DFT results

Crystal; Space group; System; Theory; Total magnetization of the cell [μ_B]; Largest local spin magnetic moment μ_spin [μ_B]
MgCdZn4Te6; P1; neutral H interstitial, 36-atom cell; r2SCAN; 1; 0.142